DFT results

Crystal  Space group  System  Theory  Remark  Result
Hf₃ZrCN₃  Pmm2, No. 25  -  HISS  -  calculated bandgap energy 0.00 eV
HfNbCu₂Si₄  P4mm, No. 99  -  r2SCAN  -  mass density 7.313 g/cc; average nearest-neighbor distance ⟨dNN⟩ 2.505 Å; length of lattice vector a 3.613 Å; c lattice constant 8.886 Å; mean distance between the hafnium site and the 12 closest atoms 2.826 Å
Pb₃CaTe₄  Cmmm, No. 65  -  PBEsol  -  lowest zone-center optical phonon frequency (negative if imaginary) 26.84 1/cm
SrIr₂O₆  P-31m, No. 162  under +1.8% shear between [11-20] and [1-100]  r2SCAN  doubtful  elastic strain energy 0.572 meV per atom; shearing stress 0.731 GPa
Ni₂Ga₂Al  P-3m1, No. 164  (0001) plane strained biaxially by +1%  PET-OMAD-S (machine-learned potential)  -  elastic strain energy 2.287 meV per atom; average in-plane stress (tensile positive) 2.662 GPa
Ca₆SiGeO₂  Imm2, No. 44  2 GPa  PBEsol  without LO-TO splitting  ω_max(Γ) 405 1/cm
Cr₂Tl  I4/mmm, No. 139  -  WC  -  density of states within about 0.2 eV of the Fermi energy 0.950 states/eV per atom; Fermi velocity averaged over the Fermi surface 2.894 10⁵ m/s
Cs2ZnF5  P4/mmm  +1% biaxial strain in the (001) plane  LDA  -  V/N 19.1 A^3/atom
Cd₃ZnS₃Te  P3m1, No. 156  (0001) plane strained biaxially by +3%  Stillinger-Weber (force field)  -  elastic strain energy 17.24 meV per atom; average in-plane stress (tensile positive) 3.470 GPa
InBiS₂  C2/m, No. 12  -  optB88-vdW  doubtful: it includes the strain energy of another functional's geometry  enthalpy of formation -0.53 eV atom⁻¹
Mn₂N  P6₃/mmc, No. 194  (0001) plane strained biaxially by +2.4%  TPSS  -  density of states within about 0.2 eV of the Fermi energy 0.836 states/eV per atom; elastic strain energy 18.14 meV per atom; average in-plane stress (tensile positive) 13.70 GPa
ordered Ge₁.₅Sn₁.₅C  Cm, No. 8  -  AM05  -  density of states within about 0.2 eV of the Fermi energy 0.126 states/eV per atom
Pb₇SnSe₈  P4/mmm, No. 123  -  v2-sregTM  doubtful: the gap is so narrow that the bands may be crossed or inverted  calculated bandgap energy 0.06 eV
Ca2Sn2SbP  P4mm  -  HSE03  -  calculated bandgap energy 0.00 eV
HfAg  P4/nmm, No. 129  -  PBEsol  -  density of states within about 0.2 eV of the Fermi energy 0.521 states/eV per atom; Fermi velocity averaged over the Fermi surface 4.786 10⁵ m/s; G_VRH 58.73 GPa; Young's modulus E in the Hill approximation 153.6 GPa; C11 179.0 GPa; C12 112.0 GPa
CGe₂Si₇  R3m, No. 160  -  HSE06  -  calculated bandgap energy 0.00 eV